DFT results

Calculations on a sheet of Sb2SeTe2 (space group C2/m) (2 layers) with HSE06 yield an ionization energy of 5.06 eV. Calculations on a rhombohedral Ca$_{4}$Zn$_{2}$Al(10$\bar{1}$1) slab (space group R$\bar{3}$m, No. 166) (d$_{slab}$ = 8.7 Å) with r2SCAN yield a surface energy of 0.55 J/m². With PBEsol, we obtain for a rhombohedral CaPtZn$_{2}$(11$\bar{2}$0) slab (space group R3m, No. 160) (d$_{slab}$ = 8.7 Å) a density of states within about 0.2 eV of the Fermi level of 0.487 states/eV per atom. With r2SCAN, we obtain for tetragonal ordered Ti$_{2}$Ge$_{0.5}$Si$_{0.5}$ (space group P4/mcc, No. 124) a density of states within about 0.4 eV of the Fermi level of 0.571 states/eV per atom. With HISS, we obtain for a sheet of CuC3NH4I an electron affinity of 3.24 eV. With HISS, we obtain for Se incorporated on the S sublattice in orthorhombic Y$_{3}$InS (space group Cmcm, No. 63) (1-in-6 replacement) a density of states within about 0.4 eV of the Fermi level of 0.581 states/eV per atom. With PBEsol, we obtain for cubic TiMnFeCo (space group F$\bar{4}$3m, No. 216) an elastic constant C12 of 161.9 GPa, an elastic constant C44 of 110.2 GPa, a largest spin moment on one atom of 2.540 μB, a Poisson's ratio (Hill average) of 0.307, a longitudinal speed of sound in a polycrystal of 6.577 km/s and a transverse speed of sound in a polycrystal of 3.470 km/s. With r2SCAN, we obtain for Bi incorporated on the Ge sublattice in tetragonal La$_{4}$GeAs$_{2}$ (space group I$\bar{4}$2d, No. 122) (1-in-4 replacement) a density of states within about 0.4 eV of the Fermi level of 0.795 states/eV per atom. With r2SCAN, we obtain for K substituting for Sr (next to 4 Rh and 4 Si) in Sr2Rh2GeSi (space group P4mm) (1 in 8) a density of states within about 0.4 eV of the Fermi level of 0.498 states/eV per atom. With HSE06, we obtain for a monoclinic Mg$_{2}$La$_{3}$In$_{4}$(010) slab (space group C2/m, No. 12) (d$_{slab}$ = 9.9 Å) a work function of 3.43 eV. With PBEsol, we obtain for Li incorporated on the Ga sublattice in tetragonal SrMgZnGa$_{2}$ (space group I$\bar{4}$m2, No. 119) (1-in-10 replacement) a substitution energy of 1.00 eV. Calculations on a neutral Ga vacancy (site 2 of 4) in orthorhombic Ga$_{4}$N$_{3}$As (space group Pmn2$_{1}$, No. 31) (simulation box of 32 atoms) with SG4 yield a density of states within about 0.4 eV of the Fermi level of 0.241 states/eV per atom. With PBEsol, we obtain for Sn incorporated on the Cr sublattice in Cu3Au-type CrPt$_{3}$ (1-in-8 replacement) (remark: doubtful) a net spin moment of the cell of 18.92 μB. With r2SCAN, we obtain for the (0001) surface of ZrZn3 (space group P63/mmc) (10.8 Å film) a mean distance to the nearest neighbour of 2.679 Å, a distance between the film's outermost nuclei of 8.735 Å and a shortest distance between two atoms of 2.623 Å. With PET-OMAD-S+D3(BJ) (machine-learned potential), we obtain for monoclinic InGaTeS (space group Pm, No. 6) a formation energy of -0.38 eV per atom. Calculations on In substituting for Ge in Fe3Ge (space group Pm-3m) (1 in 8) with PBEsol yield a density of states within about 0.4 eV of the Fermi level of 0.874 states/eV per atom, a spin polarisation near the Fermi level of -51.95 %, a net spin moment of the cell of 50.93 μB and a largest spin moment on one atom of 2.191 μB.